Task: estimate the HSE06 hybrid DFT result for rhombohedral MgSi4C4 (space group R-3m).
Answer: volume 10.8 Å³/atom

Task: estimate the r2SCAN meta-GGA result for rhombohedral Sn6Co4Te3S3 (space group R3).
Answer: computed band gap 0.71 eV